Simulation summary

r²SCAN run on Y2PtGa in P4/mmm finished: formation energy = -0.95 eV per atom
r²SCAN run on Sc4GeSiC in Cmcm finished: mean Bader charge (Sc) = 1.60 e, mean Bader charge (Ge) = -2.08 e, mean Bader charge (Si) = -2.13 e, mean Bader charge (C) = -2.20 e
r²SCAN run on Pd8Bi2P in Immm finished: colour CIELAB (L*) = 79, colour CIELAB (a*) = -1, colour CIELAB (b*) = 8, colour CIELAB (C*) = 8
HSE run on MgNi2As2 in C2/m finished: calculated band gap = 0.00 eV
r²SCAN+rVV10 run on C6H4N8O3 in C2/c finished: electron mass (along b) = 5.3 m_e, electron mass (at 5° from c) = 6.0 m_e, electron mass (at 5° from the normal to the bc plane) = 13 m_e
r²SCAN+rVV10 run on K2VTe3 in P-1 finished: largest spin moment within a sphere = 0.87 μB
r²SCAN run on Fe5Pt in Cmmm finished: nearest neighbours (Fe–Fe) = 2.42 Å, nearest neighbours (Fe–Pt) = 2.55 Å
r²SCAN+rVV10 run on C23H28NO3P in P1 finished: elastic constant (C11) = 17.4 GPa, elastic constant (C12) = 6.3 GPa, elastic constant (C13) = 6.4 GPa, elastic constant (C22) = 19.7 GPa, elastic constant (C23) = 13.3 GPa, elastic constant (C33) = 19.8 GPa
r²SCAN+rVV10 run on C28H14Cl2N4 in P-1 finished: electrons per atom (filled shells, C 2p) = 2.6, band centre from the valence band top (filled shells, C 2p) = -5.54 eV, electrons per atom (filled shells, H 1s) = 0.7, band centre from the valence band top (filled shells, H 1s) = -6.43 eV, electrons per atom (filled shells, N 2p) = 3.5, band centre from the valence band top (filled shells, N 2p) = -4.02 eV
r²SCAN+rVV10 shifted to the HSE06 gap run on RbYbSb in P4/nmm finished: refractive index at long wavelengths = 2.46, electronic permittivity = 6.07, refractive index at 589 nm = 2.90, birefringence at long wavelengths = 0.109, birefringence at 589 nm = 0.207, onset of direct absorption at 1 per μm = 1.91 eV
r²SCAN run on BaSr3Bi4O12 in P1 finished: elastic constant (C44) = 55.6 GPa, elastic constant (C55) = 46.7 GPa, elastic constant (C66) = 63.0 GPa, elastic constant (C14) = -1.1 GPa, elastic constant (C15) = 0.6 GPa, elastic constant (C16) = 1.7 GPa
r²SCAN run on Ti3MnRh4 in P4/mmm finished: volume = 14.6 Å³ per atom